Calculated properties

r²SCAN predicts that orthorhombic BiLaPd₂ (Pmmn) has an average partial charge on lanthanum by Bader partitioning of 1.55 e, an average partial charge on palladium by Bader partitioning of -0.64 e and an average partial charge on bismuth by Bader partitioning of -0.28 e.
r²SCAN predicts that tetragonal Co₅Fe₄ (I4/mmm) has an average partial charge on iron by Bader partitioning of 0.19 e and an average partial charge on cobalt by Bader partitioning of -0.15 e.
r2SCAN+rVV10 gives orthorhombic Br₄RbTl₃ (Cmmm) an average partial charge on rubidium by Bader partitioning of 0.83 e, an average partial charge on thallium by Bader partitioning of 0.67 e and an average partial charge on bromine by Bader partitioning of -0.71 e.
r²SCAN predicts that rhombohedral Ag₄In₃Mg₂ (R3̄m) has an average partial charge on magnesium by Bader partitioning of 1.56 e, an average partial charge on silver by Bader partitioning of -0.86 e and an average partial charge on indium by Bader partitioning of 0.10 e.
r²SCAN predicts that YTaIr (Imma) has an average partial charge on yttrium by Bader partitioning of 1.59 e, an average partial charge on tantalum by Bader partitioning of 0.41 e and an average partial charge on iridium by Bader partitioning of -2.00 e.
r²SCAN predicts that hexagonal FeTa₃Zr₂ (P6₃/mmc) has an average partial charge on zirconium by Bader partitioning of 1.20 e, an average partial charge on tantalum by Bader partitioning of -0.38 e and an average partial charge on iron by Bader partitioning of -1.26 e.
r2SCAN+rVV10 predicts that orthorhombic S₅SnTeTl₂ (Cmc2₁) has an average partial charge on thallium by Bader partitioning of 0.64 e, an average partial charge on tin by Bader partitioning of 1.54 e, an average partial charge on tellurium by Bader partitioning of 1.20 e and an average partial charge on sulfur by Bader partitioning of -0.81 e.
r²SCAN gives monoclinic RhSiZr (P2₁/m) an average partial charge on zirconium by Bader partitioning of 1.62 e, an average partial charge on rhodium by Bader partitioning of -1.11 e and an average partial charge on silicon by Bader partitioning of -0.51 e.
r²SCAN gives tetragonal Al₁₀La₂Pd (I4/mmm) an average partial charge on lanthanum by Bader partitioning of 1.36 e and an average partial charge on palladium by Bader partitioning of -3.41 e.
r²SCAN predicts that orthorhombic BPd₄Sn (Cmc2₁) has an average partial charge on palladium by Bader partitioning of -0.24 e, an average partial charge on tin by Bader partitioning of 0.73 e and an average partial charge on boron by Bader partitioning of 0.24 e.
r²SCAN gives monoclinic Co₂Hf₂Ni₅ (C2/m) an average partial charge on hafnium by Bader partitioning of 1.65 e, an average partial charge on cobalt by Bader partitioning of -0.31 e and an average partial charge on nickel by Bader partitioning of -0.54 e.
r²SCAN predicts that hexagonal CMgN₂ (P6₃/mmc) has an average partial charge on magnesium by Bader partitioning of 1.75 e, an average partial charge on carbon by Bader partitioning of 1.80 e and an average partial charge on nitrogen by Bader partitioning of -1.78 e.
r²SCAN gives cubic Cu₄SbSn (F4̄3m) an average partial charge on copper by Bader partitioning of -0.08 e, an average partial charge on tin by Bader partitioning of 0.31 e and an average partial charge on antimony by Bader partitioning of 0.01 e.
r²SCAN predicts that tetragonal MgOSc₂Y (P4/mmm) has an average partial charge on yttrium by Bader partitioning of 0.91 e, an average partial charge on scandium by Bader partitioning of 0.38 e, an average partial charge on magnesium by Bader partitioning of -0.05 e and an average partial charge on oxygen by Bader partitioning of -1.62 e.
r²SCAN predicts that tetragonal In₄ScZr₃ (P4/mmm) has an average partial charge on scandium by Bader partitioning of 1.23 e, an average partial charge on zirconium by Bader partitioning of 0.87 e and an average partial charge on indium by Bader partitioning of -0.96 e.
r²SCAN gives monoclinic Au₆Ge₂In (C2/m) an average partial charge on gold by Bader partitioning of -0.34 e, an average partial charge on indium by Bader partitioning of 0.85 e and an average partial charge on germanium by Bader partitioning of 0.60 e.